Simulation summary

## Si, rhodium in an interstitial position (Rh_i), lowest-energy structure taken separately for each charge
r2SCAN meta-GGA results
relaxation volume in charge state 0: 3.5 Å³
minimum dE_f/dε over defect orientations for biaxial tensile strain in the (001) plane, charge state 0: -44 meV/%
maximum dE_f/dε over defect orientations for biaxial tensile strain in the (001) plane, charge state 0: 9 meV/%
strain derivative of the defect formation energy for uniaxial stress along [110] (tensile strain positive), charge state 0, minimum over defect orientations: -21 meV/%
strain sensitivity of the defect formation energy under [110] uniaxial tensile stress, signed maximum over orientations (q = 0): 12 meV/%